Simulation summary

Q: What does G₀W₀@r²SCAN give for Cs2Li3GaO4 (#72)?
A: The computed excess of the least direct gap over the band gap by G0W0, before the exciton is 0.00 eV.

Task: estimate the G₀W₀@r²SCAN result for SrCaSi (#62).
Answer: computed excess of the least direct gap over the band gap by G0W0, before the exciton 0.02 eV

Q: What does G₀W₀@r²SCAN give for tetragonal scheelite BVO?
A: The computed excess of the least direct gap over the band gap by G0W0, before the exciton is 0.07 eV.

Q: What does G₀W₀@r²SCAN give for Cs4KLiGa2F12 (#166)?
A: The computed excess of the least direct gap over the band gap by G0W0, before the exciton is 0.00 eV.

Task: estimate the G₀W₀@r²SCAN result for Cd3ZnSe4 (#215).
Answer: computed excess of the least direct gap over the band gap by G0W0, before the exciton 0.00 eV

Task: estimate the G₀W₀@r²SCAN result for NaAlP2S6 (Fdd2).
Answer: computed excess of the least direct gap over the band gap by G0W0, before the exciton 0.06 eV

Task: estimate the G₀W₀@r²SCAN result for Th(SeO3)(SeO4) (#14).
Answer: computed excess of the least direct gap over the band gap by G0W0, before the exciton 0.02 eV

Task: estimate the G₀W₀@r²SCAN result for Y2SiO4(CO3) (#2).
Answer: computed excess of the least direct gap over the band gap by G0W0, before the exciton 0.00 eV